WMo3 in P2/m / r2SCAN / electronic density of states N(EF) with SO coupling 0.50 per eV per atom
monoclinic RbCoTaS₃ in P2₁/m / r2SCAN / electronic density of states N(EF) with SO coupling 0.17 per eV per atom / cohesive energy including spin-orbit coupling 4.74 eV/atom
tetragonal Nb₂WCr in P4/mmm / r2SCAN / electronic density of states N(EF) with SO coupling 0.80 per eV per atom / cohesive energy including spin-orbit coupling 5.85 eV/atom
monoclinic Au₅In₂Sn₂ in C2/m / r2SCAN / electronic density of states N(EF) with SO coupling 0.32 per eV per atom
orthorhombic Hf₄ZnGa₃ in Pmm2 / r2SCAN / electronic density of states N(EF) with SO coupling 0.53 per eV per atom
orthorhombic EuOsRhB₂ in F222 / r2SCAN / electronic density of states N(EF) with SO coupling 0.89 per eV per atom
hexagonal LiAuSn in P6₃/mmc / r2SCAN / electronic density of states N(EF) with SO coupling 0.26 per eV per atom
monoclinic K₃AuI in P2₁/m / r2SCAN+rVV10 / electronic density of states N(EF) with SO coupling 0.24 per eV per atom
orthorhombic MnPtCr₂O₈ in Cmmm / r2SCAN+U / electronic density of states N(EF) with SO coupling 0.25 per eV per atom
U6Ni in I4/mcm / r2SCAN / electronic density of states N(EF) with SO coupling 1.90 per eV per atom
orthorhombic Fe₃RhIr in Cmcm / r2SCAN / electronic density of states N(EF) with SO coupling 0.68 per eV per atom / cohesive energy including spin-orbit coupling 5.27 eV/atom
AgSnTe2 in R-3m / r2SCAN+rVV10 / electronic density of states N(EF) with SO coupling 0.23 per eV per atom
orthorhombic TaNbCo in Fmmm / r2SCAN / electronic density of states N(EF) with SO coupling 0.81 per eV per atom / cohesive energy including spin-orbit coupling 6.31 eV/atom
monoclinic VNi₆Pt₂ in C2/m / r2SCAN / electronic density of states N(EF) with SO coupling 0.92 per eV per atom / cohesive energy including spin-orbit coupling 4.89 eV/atom
Y2SbS in R-3m / r2SCAN+rVV10 / electronic density of states N(EF) with SO coupling 0.39 per eV per atom
monoclinic Y₆Si₂BiSe₃ in C2/m / r2SCAN+rVV10 / electronic density of states N(EF) with SO coupling 0.19 per eV per atom